Computed values

[OFR2] Y3Ni2Hg3 (P-62m): D(E) averaged from about 0.2 eV below to about 0.2 eV above EF = 0.664 states/eV per atom
[PBEsol+SOC] Fe2Ga2O5 (P-3m1), spins ferromagnetic: magnetic moment per atom = 0.91 Bohr magnetons per atom
[rev-vdW-DF2] Zr3SSe5 (Cm) (remark: doubtful: the gap is so narrow that the bands may be inverted): mh* (harmonic average over directions) = 0.325 m₀
[HSE06] GaAlNBi (P3m1), on the lattice of GaAlNSb: D(E) averaged from about 0.2 eV below to about 0.2 eV above EF = 0.266 states/eV per atom, mean magnitude of the group velocity on the Fermi surface = 6.651 10⁵ m/s
[TM] Ta3Ni4 (I4/mmm), +1% strain applied along the [100] axis: theoretical energy band gap = 0.00 eV
[rVV10] C6Al2Cl10N2Se4 (P-1): B0 = 14 GPa
[MACE-MPA-0 (machine-learned potential)] Ge3PbC4 (Pm): E_f = 0.75 eV atom⁻¹
[LDA] C16H12O2S9 (P-1): mh* (harmonic average over directions) = 3.517 m₀
[HISS] Hf4Zn2In5 (P2/m): theoretical energy band gap = 0.00 eV
[MACE-MPA-0 (machine-learned potential)] Zr2CoN2 (I4/mmm): B0 = 234 GPa
[HSE06] BaSrGeS4 (P2_1/m), -1.6% strain applied along the [100] axis: longest S–neighbour distance in the first coordination sphere = 2.208 Å, average strain perpendicular to the loading direction = 0.430 %
[HSE06] CoMnVS4 (Cm), ↑↑↓ spin order: magnetic moment per atom = 0.11 Bohr magnetons per atom